Q: What does r2SCAN+rVV10 give for PrAlO3 (11-20) grown on RbHoO2 (10-14)?
A: The work of separation W_sep is 0.872 J/m^2, the shortest nearest-neighbour distance across the interface is 2.33 Å and the interface dipole potential step ΔV is 2.25 eV.

Q: What does r2SCAN+rVV10 give for GdSb (100) grown on RuAl (100)?
A: The work of separation W_sep is 3.07 J/m^2, the shortest nearest-neighbour distance across the interface is 2.56 Å and the ΔΦ (GdSb relative to RuAl) is -0.324 eV.

Task: estimate the r2SCAN+rVV10 result for Na (100) grown on LuS (100).
Answer: work of separation W_sep 0.477 J/m^2, shortest nearest-neighbour distance across the interface 2.81 Å and ΔΦ (Na relative to LuS) 0.291 eV

Q: What does r2SCAN+rVV10 give for Cr2AlC (10-10) grown on AgCd2GaS4 (010) (remark: this method failed a lab check: work of separation)?
A: The work of separation W_sep is 0.875 J/m^2.